Computed values

Task: estimate the r2SCAN, from the elastic constants result for defect chalcopyrite Al2HgTe4.
Answer: longitudinal sound speed of a polycrystal 3.14 km/s, shear sound speed of a polycrystal 1.80 km/s and Debye temperature from the elastic constants 183 K

Q: What does r2SCAN+DMFT at 600 K with a fixed double counting give for rhombohedral CrB2 (chromium diboride) (R-3m, no. 166) (double counting: fixed, bands: r2scan, kelvin: 600)?
A: The resistivity's change with a tenth of the assumed scattering rate is 87 %.

Q: What does DFT-r2SCAN give for Mg3Se2S (Cc)?
A: The volume is 25 Å³/atom.

Q: What does r2SCAN+rVV10, from the Fermi surface give for rhombohedral HfTaC2 (hafnium tantalum carbide) (R-3m, no. 166)?
A: The mean plasma frequency is 6.45 eV.

Task: estimate the G₀W₀@r2SCAN result for orthorhombic Li6MgSn2 intermetallic (Pnnm, no. 58).
Answer: lifetime of electrons at 2 eV by G0W0 9.5 fs, inelastic mean free path of electrons at 2 eV by G0W0 5.1 nm, inelastic mean free path of electrons at 5 eV by G0W0 1.3 nm, lifetime of holes at 2 eV by G0W0 5.8 fs and inelastic mean free path of holes at 2 eV by G0W0 3.0 nm

Q: What does r2SCAN+U with independent particles and r2SCAN+U's gap, where absorption reaches 1 per μm give for monoclinic CrO6PtSb (P21, no. 4) (gap: own, wavelength: 589, thickness: 50) (remark: by direct transitions alone, 0.12 eV above the indirect gap)?
A: The photon energy at which absorption reaches 1 per μm is 1.26 eV.

Task: estimate the DFT-r2SCAN result for Ti3B3N (Cmcm).
Answer: plasma energy in r2SCAN 3.00 eV, resistivity at 300 K of a square wire 8 nm wide in r2SCAN 51.6 μΩ cm, phonon-limited resistivity at 77 K by Ziman's formula in r2SCAN 2.55 μΩ cm, Drude lifetime of the electrons at 300 K in r2SCAN 14.6 fs, rise of the phonon-limited resistivity with temperature at 300 K 0.455 % per K and ratio of the highest to the lowest resistivity by direction in r2SCAN 1.46

Q: What does DFT-HSE06 give for orthorhombic Sr2ZnS3 (strontium zinc sulfide) (Pnma, no. 62)?
A: The calculated least direct gap is 3.37 eV and the calculated band gap with spin-orbit coupling is 3.36 eV.

Task: estimate the r2SCAN+rVV10 result for a (010)-oriented surface of orthorhombic NaSn4Te5 (sodium tin telluride) (Immm, no. 71).
Answer: work function 4.5 eV

Task: estimate the DFT-r2SCAN result for tetragonal Sr2RhO4 (distrontium rhodate) (I4/mmm, no. 139).
Answer: bulk modulus 141 GPa

Task: estimate the DFT-r2SCAN result for orthorhombic P3SSc4 (Cmmm, no. 65).
Answer: shear modulus 74 GPa and Young's modulus 179 GPa

Q: What does DFT-r2SCAN give for TbAl2Si2 (P-3m1)?
A: The phonon-limited resistivity at 300 K along the best direction in r2SCAN, with any correction for spin-orbit coupling is 10.86 μΩ cm.

Q: What does DFT-r2SCAN give for the orthorhombic Cd2SSe2Zn (100) surface (Imm2, no. 44)?
A: The ionization energy is 6.0 eV.

Task: estimate the r2SCAN+rVV10 result for tetragonal Ga4Sb2SnTe (I-42m, no. 121).
Answer: lattice thermal conductivity along a at 300 K by the Boltzmann equation in r2SCAN 14.89 W/(m K), lattice thermal conductivity along b at 300 K by the Boltzmann equation in r2SCAN 14.89 W/(m K), lattice thermal conductivity along c at 300 K by the Boltzmann equation in r2SCAN 13.39 W/(m K), free path beyond which half of the heat is carried at 300 K by the Boltzmann equation in r2SCAN 192.9 nm, mean lattice thermal conductivity with one isotope of each element at 300 K by the Boltzmann equation in r2SCAN 14.65 W/(m K) and share of the heat-carrying phonons' scattering that is by four-phonon collisions at 300 K by the Boltzmann equation in r2SCAN 12.6 %

Q: What does DFT-r2SCAN give for YCu2P2 (P-3m1)?
A: The root-mean-square Fermi velocity is 5.68 10⁵ m/s, the plasma frequency along a is 4.86 eV, the plasma frequency along b is 4.86 eV and the plasma frequency along c is 4.61 eV.

Task: estimate the DFT-r2SCAN result for cubic EuF2 (europium(II) fluoride) (Fm-3m, no. 225) (remark: the magnetic order is undecided).
Answer: net magnetic moment 2.3 μB/atom